Simulation summary

We ran ωB97M-V//ωB97X-D3(BJ) on gaseous RuBr2 (name: ruthenium dibromide) (remark: not checked against measurements; a ground state's spin is unsure) and found that its adiabatic ionization energy is 9.41 eV.

When gaseous [CuCl]2 (name: copper monochloride dimer) is calculated with PBE0-D3(BJ)//ωB97X-D3(BJ) (remark: not checked against measurements), the adiabatic ionization energy is 8.67 eV, the vertical electron affinity is 0.83 eV, the adiabatic electron affinity (the anion is rearranged) is 1.75 eV and the anion vertical detachment energy (the anion is rearranged) is 2.37 eV.

We ran ωB97M-V//ωB97X-D3(BJ) on gaseous Rh(OH) (name: hydroxorhodium) (remark: not checked against measurements; a ground state's spin is unsure) and found that its adiabatic ionization energy is 8.42 eV.

We ran r²SCAN-D4//ωB97X-D3(BJ) on gaseous GaCl2(NHtBu) (name: (tert-butylamido)dichlorogallium) (remark: not checked against measurements; the ion is at best metastable) and found that its adiabatic ionization energy is 8.40 eV.

When gaseous GaHI2 (name: hydridodiiodogallium) is calculated with ωB97M-V//ωB97X-D3(BJ) (remark: not checked against measurements), the adiabatic ionization energy is 9.26 eV and the adiabatic electron affinity is 1.60 eV.

When gaseous B(NCO)3 (name: tris(isocyanato)borane) is calculated with PBE0-D3(BJ)//ωB97X-D3(BJ) (remark: not checked against measurements), the adiabatic ionization energy is 10.66 eV, the adiabatic electron affinity is 0.76 eV and the anion vertical detachment energy is 1.56 eV.

We ran r²SCAN-D4//ωB97X-D3(BJ) on gaseous NHBr (name: bromohydridonitrogen) (remark: not checked against measurements; a ground state's spin is unsure) and found that its adiabatic ionization energy is 10.09 eV.

When gaseous CCl (name: chloromethylidyne radical) is calculated with PBE0-D3(BJ)//ωB97X-D3(BJ), the adiabatic ionization energy is 9.07 eV.

We ran PBE0-D3(BJ)//ωB97X-D3(BJ) on gaseous CuBr (name: copper monobromide) (remark: not checked against measurements; includes a large, rough spin-orbit shift) and found that its adiabatic ionization energy is 9.47 eV.

When gaseous ZrCl2Br (name: bromodichlorozirconium) is calculated with PBE0-D3(BJ)//ωB97X-D3(BJ) (remark: not checked against measurements), the adiabatic ionization energy is 7.75 eV and the vertical electron affinity is 1.21 eV.

We ran PBE0-D3(BJ)//ωB97X-D3(BJ) on gaseous ZnCl2(PH3) (name: dichloro(phosphine)zinc) (remark: not checked against measurements; DFT may falsely share the charge between the ion's pieces) and found that its adiabatic ionization energy (the cation is in loosely held pieces) is 9.43 eV.

When gaseous BBr2I (name: dibromoiodoborane) is calculated with r²SCAN-D4//ωB97X-D3(BJ), the adiabatic ionization energy is 9.46 eV.

When gaseous Co(O2CH)2 (name: bis(formato)cobalt) is calculated with B2GP-PLYP-D3(BJ)//ωB97X-D3(BJ) (remark: not checked against measurements; spin-contaminated), the adiabatic ionization energy is 9.67 eV, the adiabatic electron affinity (the anion is rearranged) is 1.40 eV and the anion vertical detachment energy (the anion is rearranged) is 2.58 eV.

When gaseous AlMe2(NSi2H6) (name: (disilylamido)dimethylaluminium) is calculated with B2GP-PLYP-D3(BJ)//ωB97X-D3(BJ) (remark: not checked against measurements), the adiabatic ionization energy is 8.84 eV, the adiabatic electron affinity is 0.18 eV and the anion vertical detachment energy is 1.15 eV.

We ran CCSD(T)//ωB97X-D3(BJ) on gaseous ReOF2 (name: difluorooxorhenium) (remark: not checked against measurements; a ground state's spin is unsure) and found that its adiabatic ionization energy is 9.63 eV and its adiabatic electron affinity is 1.67 eV.

We ran ωB97M-V//ωB97X-D3(BJ) on gaseous ScCl(NCO) (name: chloro(isocyanato)scandium) (remark: not checked against measurements) and found that its adiabatic ionization energy is 6.90 eV.

When gaseous PtOBr2 (name: dibromooxoplatinum) is calculated with r²SCAN-D4//ωB97X-D3(BJ) (remark: not checked against measurements; a ground state's spin is unsure), the adiabatic ionization energy is 9.15 eV, the vertical electron affinity is 3.21 eV and the adiabatic electron affinity is 3.41 eV.

When gaseous MoO2Cl(AsH3) (name: (arsine)chlorodioxomolybdenum) is calculated with ωB97M-V//ωB97X-D3(BJ) (remark: not checked against measurements), the adiabatic ionization energy is 7.68 eV.

We ran CCSD(T)//ωB97X-D3(BJ) on gaseous SeH(OEt) (name: ethoxohydridoselenium) (remark: not checked against measurements; the ion is at best metastable) and found that its adiabatic ionization energy is 8.61 eV.

We ran ωB97M-V//ωB97X-D3(BJ) on gaseous VI3 (name: vanadium triiodide) (remark: not checked against measurements; unsure, as CCSD(T) disagrees) and found that its adiabatic ionization energy is 8.79 eV and its adiabatic electron affinity is 3.66 eV.

We ran r²SCAN-D4//ωB97X-D3(BJ) on gaseous AsH2(OtBu) (name: (tert-butoxy)arsine) (remark: not checked against measurements; the ion is at best metastable) and found that its adiabatic ionization energy is 8.50 eV, its adiabatic electron affinity is -0.03 eV and its anion vertical detachment energy is 1.24 eV.

When gaseous S(OEt) (name: ethoxosulfur) is calculated with ωB97M-V//ωB97X-D3(BJ) (remark: not checked against measurements), the adiabatic ionization energy is 8.66 eV.

When gaseous VCl (name: vanadium monochloride) is calculated with B2GP-PLYP-D3(BJ)//ωB97X-D3(BJ) (remark: not checked against measurements), the adiabatic ionization energy is 7.36 eV, the vertical electron affinity is 1.08 eV, the adiabatic electron affinity is 1.14 eV and the anion vertical detachment energy is 1.19 eV.

We ran PBE0-D3(BJ)//ωB97X-D3(BJ) on gaseous Pt(MeCp) (name: (methylcyclopentadienyl)platinum) and found that its adiabatic ionization energy is 6.86 eV.

When gaseous CFClI2 (name: chlorofluorodiiodomethane) is calculated with r²SCAN-D4//ωB97X-D3(BJ) (remark: not checked against measurements), the adiabatic ionization energy (the cation is rearranged) is 9.10 eV, the vertical electron affinity is 1.14 eV, the adiabatic electron affinity is 2.06 eV and the anion vertical detachment energy is 2.73 eV.

When gaseous InH(tBu) (name: (tert-butyl)hydridoindium) is calculated with ωB97M-V//ωB97X-D3(BJ) (remark: not checked against measurements), the adiabatic ionization energy is 6.00 eV.

When gaseous CH3SO is calculated with ωB97M-V//ωB97X-D3(BJ) (remark: not checked against measurements), the adiabatic ionization energy is 8.96 eV.

When gaseous Ga(NH2)3 (name: triamidogallium) is calculated with ωB97M-V//ωB97X-D3(BJ) (remark: not checked against measurements), the adiabatic ionization energy is 8.80 eV.

When gaseous GeCl3(NHMe2) (name: trichloro(dimethylamine)germanium) is calculated with ωB97M-V//ωB97X-D3(BJ) (remark: not checked against measurements), the adiabatic ionization energy is 6.12 eV.

We ran ωB97M-V//ωB97X-D3(BJ) on gaseous SF2Cl (name: chlorodifluorosulfur) and found that its adiabatic ionization energy is 8.05 eV and its adiabatic electron affinity is 3.49 eV.

We ran ωB97M-V//ωB97X-D3(BJ) on gaseous CoH2F (name: fluorodihydridocobalt) (remark: not checked against measurements; a ground state's spin is unsure; a species has a lower, rearranged form) and found that its adiabatic ionization energy (the cation is rearranged) is 7.11 eV and its vertical electron affinity is 1.23 eV.

We ran CCSD(T)//ωB97X-D3(BJ) on gaseous Rh(C2H4)(CO) (name: carbonyl(ethylene)rhodium) (remark: not checked against measurements; a ground state's spin is unsure) and found that its adiabatic ionization energy is 7.20 eV.